DFT results

NbO in Pm3̄m
functional: HSE
electronic density of states near the Fermi level (within about 0.2 eV): 0.232 states/eV per atom

BiAlCu in P6₃mc
functional: vdW-DF3-opt2
electronic density of states near the Fermi level (within about 0.2 eV): 0.431 states/eV per atom

LaMgZn2Al2 in P-3m1
functional: HSE
electronic density of states near the Fermi level (within about 0.2 eV): 0.390 states/eV per atom

Mn₂EuP₂ in P3̄m1
functional: GGA-PBEsol
electronic density of states near the Fermi level (within about 0.2 eV): 0.845 states/eV per atom
degree of spin polarisation around EF: 38.19 %
largest local spin magnetic moment μ_spin: 6.571 μ_B

Ti₂GeN in P6₃/mmc
functional: GGA-PBEsol
electronic density of states near the Fermi level (within about 0.2 eV): 0.513 states/eV per atom
VRH shear modulus G: 97.22 GPa
aggregate Young's modulus Y (VRH): 247.4 GPa
C11: 273.6 GPa
C12: 123.6 GPa
C13: 130.9 GPa

YSrSi in I4/mmm, fixed SrYGa cell
functional: r²SCAN
electronic density of states near the Fermi level (within about 0.2 eV): 0.785 states/eV per atom

AlCu₂Y₃ in P4/mmm
functional: rev-vdW-DF2
electronic density of states near the Fermi level (within about 0.2 eV): 0.623 states/eV per atom

Cd4PbS5 in I4/mmm
functional: MS1
electronic density of states near the Fermi level (within about 0.2 eV): 0.056 states/eV per atom

Al₆CuAgBa₂ in R3̄m
functional: LDA
electronic density of states near the Fermi level (within about 0.2 eV): 0.353 states/eV per atom

SnGePAs in R3m, fixed ZnGePAs cell
functional: GGA-PBEsol
electronic density of states near the Fermi level (within about 0.2 eV): 0.593 states/eV per atom
mean Fermi speed: 7.168 10⁵ m/s
direction-averaged ωp: 6.729 eV
unscreened plasma energy in the basal plane: 6.830 eV
intraband plasma energy for polarisation parallel to the c axis: 6.524 eV
orientationally averaged ρλ figure of merit: 9.139 10⁻¹⁶ Ω m²

Cr2N in P63/mmc
functional: GGA-PBEsol
electronic density of states near the Fermi level (within about 0.2 eV): 1.018 states/eV per atom

SnFe₆Ge in P4/mmm
functional: HSE
electronic density of states near the Fermi level (within about 0.2 eV): 0.325 states/eV per atom
degree of spin polarisation around EF: -33.84 %
largest local spin magnetic moment μ_spin: 3.138 μ_B

WVC2 in Amm2
functional: SCAN
electronic density of states near the Fermi level (within about 0.2 eV): 0.708 states/eV per atom

VTi₃C₂As₂ in P3m1
functional: HSE
electronic density of states near the Fermi level (within about 0.2 eV): 0.391 states/eV per atom

Ti₂N in P3̄m1, fixed Hf₂N cell
functional: vdW-DF-cx
electronic density of states near the Fermi level (within about 0.2 eV): 0.982 states/eV per atom
mean Fermi speed: 2.028 10⁵ m/s

NbZr₂HfN₄ in Pmmm
functional: rSCAN
electronic density of states near the Fermi level (within about 0.2 eV): 0.326 states/eV per atom

BaNiIn in P63/mmc
functional: N12
electronic density of states near the Fermi level (within about 0.2 eV): 0.778 states/eV per atom

Sn₂NiAuPd in P3m1, +1% equibiaxial strain in (101̄0)
functional: GGA-PBEsol
electronic density of states near the Fermi level (within about 0.2 eV): 0.404 states/eV per atom
elastic strain energy: 1.282 meV atom⁻¹
avg. in-plane stress (+ = tension): 1.269 GPa

Al₅AgPd₄ in P4/mmm
functional: HSE03
electronic density of states near the Fermi level (within about 0.2 eV): 0.266 states/eV per atom

AlInPSb in R3m, under biaxial strain of -3.6% in the (0001) plane, other dimensions fixed
functional: SCAN
electronic density of states near the Fermi level (within about 0.2 eV): 0.116 states/eV per atom

CuRuMo₂ in Cmmm, fixed Ta₂RuCu cell
functional: GAM
electronic density of states near the Fermi level (within about 0.2 eV): 1.048 states/eV per atom
mean Fermi speed: 2.962 10⁵ m/s

CuAgMg₄ in I422
functional: r2SCAN+SOC
electronic density of states near the Fermi level (within about 0.2 eV): 0.318 states/eV per atom

SnInAu in P6₃mc
functional: LDA
electronic density of states near the Fermi level (within about 0.2 eV): 0.414 states/eV per atom
relative total energy (F4̄3m phase taken as zero): 62.62 meV atom⁻¹

NiRh₂CoLa₂ in C2/m, ε = +1.6% along [010], all other strain components zero
functional: LDA
electronic density of states near the Fermi level (within about 0.2 eV): 0.842 states/eV per atom